Computed values

formula & space group & theory & m$_{e}$* [mₑ] \\
\hline
CsAgCdO$_{2}$ & C2/m, No. 12 & r²SCAN & 0.42 \\